Computed values

Calculations on Sn replacing In in InAl3N4 (#215) (1 in 4) with HSE06 yield a calculated widest gap near the Fermi level of 3.438 eV and a calculated gap between filled and empty levels of 0.000 eV.